r2SCAN predicts that TbCo2B2 (terbium cobalt boride) (I4/mmm, #139) has a one-dimensional r.m.s. amplitude of vibration of terbium atoms at 298 K of 0.066 Å, a one-dimensional r.m.s. amplitude of vibration of cobalt atoms at 298 K of 0.055 Å and a one-dimensional r.m.s. amplitude of vibration of boron atoms at 298 K of 0.072 Å.

r²SCAN+rVV10 predicts that Ag2MgSnTe4 (silver magnesium tin telluride) (I-42m, #121) has a one-dimensional r.m.s. amplitude of vibration of silver atoms at 298 K of 0.200 Å, a one-dimensional r.m.s. amplitude of vibration of magnesium atoms at 298 K of 0.157 Å, a one-dimensional r.m.s. amplitude of vibration of tin atoms at 298 K of 0.130 Å and a one-dimensional r.m.s. amplitude of vibration of tellurium atoms at 298 K of 0.149 Å.

r2SCAN gives BaZn2Si2O7 (Cmcm, #63) a one-dimensional r.m.s. amplitude of vibration of barium atoms at 298 K of 0.106 Å, a one-dimensional r.m.s. amplitude of vibration of zinc atoms at 298 K of 0.091 Å, a one-dimensional r.m.s. amplitude of vibration of silicon atoms at 298 K of 0.081 Å and a one-dimensional r.m.s. amplitude of vibration of oxygen atoms at 298 K of 0.106 Å.

r2SCAN predicts that ZrCuSiAs-type LaMnAsO has a one-dimensional r.m.s. amplitude of vibration of lanthanum atoms at 298 K of 0.075 Å, a one-dimensional r.m.s. amplitude of vibration of manganese atoms at 298 K of 0.090 Å, a one-dimensional r.m.s. amplitude of vibration of arsenic atoms at 298 K of 0.087 Å and a one-dimensional r.m.s. amplitude of vibration of oxygen atoms at 298 K of 0.084 Å.

r2SCAN predicts that γ-sodium fluoroberyllate (Pnma, #62) has a one-dimensional r.m.s. amplitude of vibration of sodium atoms at 298 K of 0.124 Å, a one-dimensional r.m.s. amplitude of vibration of beryllium atoms at 298 K of 0.104 Å and a one-dimensional r.m.s. amplitude of vibration of fluorine atoms at 298 K of 0.120 Å.

r2SCAN gives the Sm-Mg-In compound SmMgIn (P-62m, #189) a one-dimensional r.m.s. amplitude of vibration of samarium atoms at 298 K of 0.092 Å, a one-dimensional r.m.s. amplitude of vibration of magnesium atoms at 298 K of 0.104 Å and a one-dimensional r.m.s. amplitude of vibration of indium atoms at 298 K of 0.092 Å.

r2SCAN gives Ag5BS4 (Pmmn, #59) a one-dimensional r.m.s. amplitude of vibration of silver atoms at 298 K of 0.147 Å, a one-dimensional r.m.s. amplitude of vibration of boron atoms at 298 K of 0.103 Å and a one-dimensional r.m.s. amplitude of vibration of sulfur atoms at 298 K of 0.112 Å.

r2SCAN gives Li3RhH4 (lithium rhodium hydride) (Cmcm, #63) a one-dimensional r.m.s. amplitude of vibration of lithium atoms at 298 K of 0.143 Å, a one-dimensional r.m.s. amplitude of vibration of rhodium atoms at 298 K of 0.093 Å and a one-dimensional r.m.s. amplitude of vibration of hydrogen atoms at 298 K of 0.175 Å.

r2SCAN gives HfTi5N5 (hafnium titanium nitride) (C2/m, #12) a one-dimensional r.m.s. amplitude of vibration of hafnium atoms at 298 K of 0.048 Å, a one-dimensional r.m.s. amplitude of vibration of titanium atoms at 298 K of 0.058 Å and a one-dimensional r.m.s. amplitude of vibration of nitrogen atoms at 298 K of 0.059 Å.

r2SCAN predicts that the Ir-Sn compound Ir3Sn7 (Im-3m, #229) has a one-dimensional r.m.s. amplitude of vibration of iridium atoms at 298 K of 0.063 Å and a one-dimensional r.m.s. amplitude of vibration of tin atoms at 298 K of 0.074 Å.

r²SCAN+rVV10 gives Ba5Bi3O (I4/mcm) a one-dimensional r.m.s. amplitude of vibration of barium atoms at 298 K of 0.127 Å, a one-dimensional r.m.s. amplitude of vibration of bismuth atoms at 298 K of 0.116 Å and a one-dimensional r.m.s. amplitude of vibration of oxygen atoms at 298 K of 0.118 Å.

r²SCAN+U predicts that YVF5 (yttrium vanadium fluoride) (C2/c, #15) has a one-dimensional r.m.s. amplitude of vibration of yttrium atoms at 298 K of 0.076 Å, a one-dimensional r.m.s. amplitude of vibration of vanadium atoms at 298 K of 0.076 Å and a one-dimensional r.m.s. amplitude of vibration of fluorine atoms at 298 K of 0.133 Å.

r2SCAN gives Sc3IrO6 (scandium iridium oxide) (R-3, #148) a one-dimensional r.m.s. amplitude of vibration of scandium atoms at 298 K of 0.066 Å, a one-dimensional r.m.s. amplitude of vibration of iridium atoms at 298 K of 0.055 Å and a one-dimensional r.m.s. amplitude of vibration of oxygen atoms at 298 K of 0.075 Å.

r2SCAN predicts that Si(SeO3)2 (P2_1/c, #14) has a one-dimensional r.m.s. amplitude of vibration of silicon atoms at 298 K of 0.071 Å, a one-dimensional r.m.s. amplitude of vibration of selenium atoms at 298 K of 0.075 Å and a one-dimensional r.m.s. amplitude of vibration of oxygen atoms at 298 K of 0.089 Å.

r2SCAN gives Mg4Nb2O9 (magnesium niobium oxide) (P-3c1, #165) a one-dimensional r.m.s. amplitude of vibration of magnesium atoms at 298 K of 0.074 Å, a one-dimensional r.m.s. amplitude of vibration of niobium atoms at 298 K of 0.060 Å and a one-dimensional r.m.s. amplitude of vibration of oxygen atoms at 298 K of 0.073 Å.

r²SCAN+U gives MgV4O9 (P4/n) a one-dimensional r.m.s. amplitude of vibration of magnesium atoms at 298 K of 0.108 Å, a one-dimensional r.m.s. amplitude of vibration of vanadium atoms at 298 K of 0.071 Å and a one-dimensional r.m.s. amplitude of vibration of oxygen atoms at 298 K of 0.097 Å.

r2SCAN predicts that La3YSc4O12 (lanthanum yttrium scandium oxide) (Pm, #6) has a one-dimensional r.m.s. amplitude of vibration of lanthanum atoms at 298 K of 0.072 Å, a one-dimensional r.m.s. amplitude of vibration of yttrium atoms at 298 K of 0.076 Å, a one-dimensional r.m.s. amplitude of vibration of scandium atoms at 298 K of 0.062 Å and a one-dimensional r.m.s. amplitude of vibration of oxygen atoms at 298 K of 0.084 Å.

r²SCAN+U predicts that Co2InSnO6 (R3) has a one-dimensional r.m.s. amplitude of vibration of cobalt atoms at 298 K of 0.062 Å, a one-dimensional r.m.s. amplitude of vibration of indium atoms at 298 K of 0.062 Å, a one-dimensional r.m.s. amplitude of vibration of tin atoms at 298 K of 0.057 Å and a one-dimensional r.m.s. amplitude of vibration of oxygen atoms at 298 K of 0.071 Å.

r²SCAN+U predicts that delafossite silver chromium dioxide has a one-dimensional r.m.s. amplitude of vibration of silver atoms at 298 K of 0.088 Å, a one-dimensional r.m.s. amplitude of vibration of chromium atoms at 298 K of 0.061 Å and a one-dimensional r.m.s. amplitude of vibration of oxygen atoms at 298 K of 0.071 Å.

r²SCAN+rVV10 predicts that Ba3Mg2Cu2Sb4 (barium magnesium copper antimonide) (P-3m1, #164) has a one-dimensional r.m.s. amplitude of vibration of barium atoms at 298 K of 0.102 Å, a one-dimensional r.m.s. amplitude of vibration of magnesium atoms at 298 K of 0.109 Å, a one-dimensional r.m.s. amplitude of vibration of copper atoms at 298 K of 0.114 Å and a one-dimensional r.m.s. amplitude of vibration of antimony atoms at 298 K of 0.094 Å.

r2SCAN predicts that Au3P11 (gold phosphide) (Cm, #8) has a one-dimensional r.m.s. amplitude of vibration of gold atoms at 298 K of 0.147 Å and a one-dimensional r.m.s. amplitude of vibration of phosphorus atoms at 298 K of 0.087 Å.

r²SCAN+rVV10 gives TiP2O6F2 (P-3, #147) a one-dimensional r.m.s. amplitude of vibration of titanium atoms at 298 K of 0.090 Å, a one-dimensional r.m.s. amplitude of vibration of phosphorus atoms at 298 K of 0.086 Å, a one-dimensional r.m.s. amplitude of vibration of oxygen atoms at 298 K of 0.111 Å and a one-dimensional r.m.s. amplitude of vibration of fluorine atoms at 298 K of 0.129 Å.

r²SCAN+U predicts that Mn3Cr2Si3O12 (Ia-3d, #230) has a one-dimensional r.m.s. amplitude of vibration of manganese atoms at 298 K of 0.088 Å, a one-dimensional r.m.s. amplitude of vibration of chromium atoms at 298 K of 0.056 Å, a one-dimensional r.m.s. amplitude of vibration of silicon atoms at 298 K of 0.058 Å and a one-dimensional r.m.s. amplitude of vibration of oxygen atoms at 298 K of 0.074 Å.

r2SCAN gives Ca2GaGeN (P2_1/m, #11) a one-dimensional r.m.s. amplitude of vibration of calcium atoms at 298 K of 0.094 Å, a one-dimensional r.m.s. amplitude of vibration of gallium atoms at 298 K of 0.090 Å, a one-dimensional r.m.s. amplitude of vibration of germanium atoms at 298 K of 0.095 Å and a one-dimensional r.m.s. amplitude of vibration of nitrogen atoms at 298 K of 0.094 Å.

r2SCAN predicts that KTb2CuS4 (potassium terbium copper sulfide) (Cmcm, #63) has a one-dimensional r.m.s. amplitude of vibration of potassium atoms at 298 K of 0.131 Å, a one-dimensional r.m.s. amplitude of vibration of terbium atoms at 298 K of 0.084 Å, a one-dimensional r.m.s. amplitude of vibration of copper atoms at 298 K of 0.110 Å and a one-dimensional r.m.s. amplitude of vibration of sulfur atoms at 298 K of 0.092 Å.

r2SCAN gives CrAsTe (P2_13, #198) a one-dimensional r.m.s. amplitude of vibration of chromium atoms at 298 K of 0.074 Å, a one-dimensional r.m.s. amplitude of vibration of arsenic atoms at 298 K of 0.078 Å and a one-dimensional r.m.s. amplitude of vibration of tellurium atoms at 298 K of 0.075 Å.

r2SCAN gives barite (barium sulphate) a one-dimensional r.m.s. amplitude of vibration of barium atoms at 298 K of 0.106 Å, a one-dimensional r.m.s. amplitude of vibration of sulfur atoms at 298 K of 0.095 Å and a one-dimensional r.m.s. amplitude of vibration of oxygen atoms at 298 K of 0.133 Å.

r2SCAN gives Fe5B2 (iron boride) (Cmmm, #65) a one-dimensional r.m.s. amplitude of vibration of iron atoms at 298 K of 0.058 Å and a one-dimensional r.m.s. amplitude of vibration of boron atoms at 298 K of 0.064 Å.

r2SCAN gives CaAg2S2 (calcium silver sulfide) (P-3m1, #164) a one-dimensional r.m.s. amplitude of vibration of silver atoms at 298 K of 0.148 Å, a one-dimensional r.m.s. amplitude of vibration of calcium atoms at 298 K of 0.102 Å and a one-dimensional r.m.s. amplitude of vibration of sulfur atoms at 298 K of 0.098 Å.

r2SCAN gives the Li-Pr-Sn compound LiPrSn (P6_3mc, #186) a one-dimensional r.m.s. amplitude of vibration of lithium atoms at 298 K of 0.157 Å, a one-dimensional r.m.s. amplitude of vibration of praseodymium atoms at 298 K of 0.096 Å and a one-dimensional r.m.s. amplitude of vibration of tin atoms at 298 K of 0.093 Å.

r2SCAN gives NaC2O2 (P2_1/c, #14) a one-dimensional r.m.s. amplitude of vibration of sodium atoms at 298 K of 0.132 Å, a one-dimensional r.m.s. amplitude of vibration of carbon atoms at 298 K of 0.109 Å and a one-dimensional r.m.s. amplitude of vibration of oxygen atoms at 298 K of 0.133 Å.

r2SCAN gives lithium nitride hydride (Li4NH) (I4_1/a, #88) a one-dimensional r.m.s. amplitude of vibration of lithium atoms at 298 K of 0.133 Å, a one-dimensional r.m.s. amplitude of vibration of nitrogen atoms at 298 K of 0.099 Å and a one-dimensional r.m.s. amplitude of vibration of hydrogen atoms at 298 K of 0.175 Å.